Simulation summary

Formula; Space group; Functional; Remark; Total-energy difference E − E_Pca21 [meV per atom]
hafnium dioxide (HfO2); P4_2/nmc; PBE; doubtful: it includes the strain energy of another functional's geometry; 23.79